DFT results

Formula	Space group	Case	Theory	Remark	Result
tetragonal intermetallic ScVIr₆	P4/mmm, no. 123	sheared by +2.25% between the [100] and [001] axes	LDA	-	D(E) averaged from about 0.2 eV below to about 0.2 eV above EF 0.783 states/eV per atom
orthorhombic ordered Hf₀.₅Ti₀.₅Ni₂Si₂	Cmmm, no. 65	-	PBEsol+SOC	-	D(E) averaged from about 0.2 eV below to about 0.2 eV above EF 0.706 states/eV per atom
Gd2NiZn3	Pmm2	+0.75% uniaxial strain along [010]	r2SCAN	-	D(E) averaged from about 0.2 eV below to about 0.2 eV above EF 0.676 states/eV per atom; degree of spin polarisation around EF 12.97 %; maximum local spin moment 6.912 μB
IrSi	Pmmn	-	PBEsol	-	D(E) averaged from about 0.2 eV below to about 0.2 eV above EF 0.444 states/eV per atom; mean magnitude of the group velocity on the Fermi surface 5.189 10⁵ m/s
tetragonal calcium lithium platinum germanide (Ca₂LiPt₄Ge₃)	P4̄m2, no. 115	-	r2SCAN	-	D(E) averaged from about 0.2 eV below to about 0.2 eV above EF 0.495 states/eV per atom; single-crystal elastic constant C11 131.0 GPa; single-crystal elastic constant C12 75.33 GPa; single-crystal elastic constant C13 103.0 GPa; single-crystal elastic constant C33 166.5 GPa; single-crystal elastic constant C44 39.60 GPa
hexagonal vanadium selenide (VSe)	P6₃/mmc, no. 194	biaxial ε∥ = +2.4%, (101̄0) plane	PBEsol	not the ground state	D(E) averaged from about 0.2 eV below to about 0.2 eV above EF 1.027 states/eV per atom; mean magnitude of the group velocity on the Fermi surface 2.208 10⁵ m/s; degree of spin polarisation around EF 50.34 %; maximum local spin moment 1.873 μB; energy relative to the unstrained structure 7.663 meV per atom; average of the two in-plane principal stresses (tension taken as positive) 3.085 GPa
rhombohedral Pd₃SeS₅	R3, no. 146	same cell size and shape as Pt₃SeS₅	rev-vdW-DF2	-	D(E) averaged from about 0.2 eV below to about 0.2 eV above EF 0.330 states/eV per atom
Ru2CuAl6	C2/m	at 10 GPa	AM05	-	D(E) averaged from about 0.2 eV below to about 0.2 eV above EF 0.196 states/eV per atom
Hf2VS2Se4	Cm	-	rev-vdW-DF2	-	D(E) averaged from about 0.2 eV below to about 0.2 eV above EF 0.491 states/eV per atom; degree of spin polarisation around EF 79.85 %; maximum local spin moment 1.163 μB
tetragonal manganese iron magnesium nitride (MnFe₂MgN)	P4/mmm, no. 123	biaxial ε∥ = +2%, (001) plane	r2SCAN	doubtful: it relaxed to a cell whose proportions differ from the given one's by over 8%	D(E) averaged from about 0.2 eV below to about 0.2 eV above EF 0.537 states/eV per atom; degree of spin polarisation around EF -78.98 %; maximum local spin moment 3.261 μB; M_orb for the most magnetic atomic species 0.039 μB; energy relative to the unstrained structure 10.79 meV per atom; average of the two in-plane principal stresses (tension taken as positive) 6.551 GPa
orthorhombic intermetallic WCu₅	Amm2, no. 38	-	r2SCAN	-	D(E) averaged from about 0.2 eV below to about 0.2 eV above EF 0.507 states/eV per atom
LuFeC2	P4/nmm	-	HSE06	-	D(E) averaged from about 0.2 eV below to about 0.2 eV above EF 0.281 states/eV per atom; degree of spin polarisation around EF 9.07 %; maximum local spin moment 2.091 μB
tetragonal gold indium germanide (Au₆InGe)	I4/mmm, no. 139	-	r2SCAN	-	D(E) averaged from about 0.2 eV below to about 0.2 eV above EF 0.299 states/eV per atom
Ti2MnFeIr2Al2	P-4m2	-	HSE06	-	D(E) averaged from about 0.2 eV below to about 0.2 eV above EF 0.252 states/eV per atom; degree of spin polarisation around EF -98.92 %; maximum local spin moment 1.778 μB
tetragonal titanium niobium sulfide (TiNbS)	P4/nmm, no. 129	-	GFN1-xTB (tight binding)	doubtful: it relaxed to a cell whose proportions differ from the given one's by over 8%	D(E) averaged from about 0.2 eV below to about 0.2 eV above EF 1.934 states/eV per atom; arithmetic mean of the Voigt and Reuss shear moduli 65.90 GPa; Young's modulus E in the Hill approximation 163.5 GPa; single-crystal elastic constant C11 145.1 GPa; single-crystal elastic constant C12 75.03 GPa; single-crystal elastic constant C13 69.75 GPa
tetragonal intermetallic MnPtRh₂	P4/mmm, no. 123	at 2.5 GPa	LDA+SOC	-	D(E) averaged from about 0.2 eV below to about 0.2 eV above EF 1.250 states/eV per atom; maximum local spin moment 2.915 μB; maximum absolute local orbital moment 0.062 μB
orthorhombic intermetallic Au₂Cu₃NiGa₂	Amm2, no. 38	-	r2SCAN+rVV10	-	D(E) averaged from about 0.2 eV below to about 0.2 eV above EF 0.338 states/eV per atom
monoclinic intermetallic Ba₂Zn₂Pb	C2/c, no. 15	-	r2SCAN	-	D(E) averaged from about 0.2 eV below to about 0.2 eV above EF 0.603 states/eV per atom; arithmetic mean of the Voigt and Reuss shear moduli 12.55 GPa; Young's modulus E in the Hill approximation 32.85 GPa; Poisson's ratio νH in the Hill approximation 0.308; isotropic aggregate VP 2.659 km/s; transverse wave speed cT in a polycrystalline solid 1.400 km/s
rhombohedral intermetallic Fe₃Ni₅	R3̄m, no. 166	biaxial ε∥ = +0.8%, (0001) plane	r2SCAN	-	D(E) averaged from about 0.2 eV below to about 0.2 eV above EF 0.859 states/eV per atom; degree of spin polarisation around EF -67.84 %; maximum local spin moment 2.943 μB; energy relative to the unstrained structure 1.770 meV per atom; average of the two in-plane principal stresses (tension taken as positive) 3.132 GPa
tetragonal intermetallic Sr₂Pd₃CuBi₄	P4̄m2, no. 115	-2.4% strain along [100], no Poisson relaxation	HSE06	-	D(E) averaged from about 0.2 eV below to about 0.2 eV above EF 0.385 states/eV per atom; energy relative to the unstrained structure 3.232 meV per atom; axial stress under uniaxial loading (tensile positive) -2.009 GPa
hexagonal intermetallic VNbCo₆	P6̄m2, no. 187	-	r2SCAN-L	-	D(E) averaged from about 0.2 eV below to about 0.2 eV above EF 0.857 states/eV per atom
tetragonal intermetallic Pt₅Ni₄Co	P4/mmm, no. 123	sheared by +5.4% between the [110] and [001] axes	r2SCAN	-	D(E) averaged from about 0.2 eV below to about 0.2 eV above EF 0.975 states/eV per atom; degree of spin polarisation around EF -61.02 %; maximum local spin moment 2.139 μB
Co4PtPd2Ni3	P4mm	at 5 GPa	v2-sregTM	-	D(E) averaged from about 0.2 eV below to about 0.2 eV above EF 0.980 states/eV per atom; degree of spin polarisation around EF -63.94 %; maximum local spin moment 1.879 μB
tetragonal intermetallic Mn₄Ni₅	I4/mmm, no. 139	-	r2SCAN	not the ground state	D(E) averaged from about 0.2 eV below to about 0.2 eV above EF 0.604 states/eV per atom; degree of spin polarisation around EF -46.03 %; maximum local spin moment 3.715 μB